Calculated properties

We ran DFT (r2SCAN) on Li2CdGe (#225) and found that its cell parameter a is 6.379 Å. When AlBN2 (C222) (under +3% of biaxial strain in the (110) plane ({100} on the underlying cubic axes)) is calculated with DFT (PBEsol), the cell parameter a is 3.843 Å, the cell length b is 4.068 Å and the unit-cell parameter c is 8.470 Å.